With r²SCAN+rVV10, we obtain for KTlSnBr6 (space group P-31c) an average partial charge on potassium by Bader partitioning of 0.85 e, an average partial charge on thallium by Bader partitioning of 0.73 e, an average partial charge on tin by Bader partitioning of 1.80 e and an average partial charge on bromine by Bader partitioning of -0.56 e.
Calculations on Cs2RbSnSb2 (space group Ibam) with hybrid DFT (HSE06) yield a calculated band gap of 0.00 eV.
With DFT (r2SCAN), we obtain for Sc2Pd4In3 (space group P-3m1) a DOS at E_F of 0.42 per eV per atom.
With r²SCAN + spin-orbit coupling, we obtain for Sr8Sb5I (space group I-4) a spin-orbit split-off energy of 0.51 eV, a VB spin splitting of 0.00 meV and a SOC-induced conduction-band spin splitting of 0.00 meV.
With r²SCAN+rVV10 shifted to the HSE06 gap, we obtain for C8H5F6NO4S2 (space group Fdd2) a RI at 589 nm (along a) of 1.65, a refractive index n along [010] at λ = 589 nm of 1.57 and a refractive index n_c at 589 nm of 1.76.
Calculations on Cs2Cu3HfF12 (space group R-3m) with DFT (r2SCAN) yield an electron DOS effective mass of 4.1 m₀, a conduction-band effective DOS at 300 K of 2.1e+20 per cm³, a gap to the next-higher conduction band in the same spin channel of 0.71 eV, an energy of the opposite-spin conduction band minimum above the CBM of 0.48 eV, a hole eff. mass of 14 m₀ and a DOS effective mass m*_DOS (holes) of 8.5 m₀.
With DFT (r2SCAN), we obtain for the 193Ir Mössbauer spectrum of VRhIr2 (space group Amm2) a mean isomer shift δ with respect to metallic iridium of 0.88 mm/s.
With r²SCAN+rVV10, we obtain for CeGaTe2 (space group P2_1/m) a net magnetization of 0.00 μB per atom.
With DFT (r2SCAN), we obtain for ZrMnAl (space group Imma) a magnetisation μ_0M of 0.53 T and a spin polarization at E_F of -25 %.
With DFT (r2SCAN), we obtain for Sc2HfGe2 (space group P4/mbm) a ħω_p of 2.79 eV, an RMS Fermi velocity of 2.67 ×10⁵ m/s, a ρ_0 × λ of 18.1 ×10⁻¹⁶ Ω m², an ω_p,min of 2.43 eV, a maximum plasma frequency of 2.95 eV and a product of bulk resistivity and mean free path (ρ_0λ) along the optimal axis of 16.9 ×10⁻¹⁶ Ω m².
Calculations on NiTeF2 (space group R-3m) with r²SCAN+U+rVV10 yield a 2p orbital population per F atom (occupied states) of 5.7 and a F 2p-band center vs. E_F (occupied states) of -6.59 eV.
With r²SCAN+rVV10, we obtain for NiPdTe4 (space group P2/m) a nickel electric field gradient (V_zz) of -0.92 ×10²¹ V/m², a Ni-site field-gradient asymmetry parameter of 0.85, a magnitude of e²qQ/h at the Ni site of 3.59 MHz, a highest nuclear quadrupole resonance frequency of nickel of 2.00 MHz, a palladium electric field gradient (V_zz) of 1.95 ×10²¹ V/m² and a Pd-site field-gradient asymmetry parameter of 0.28.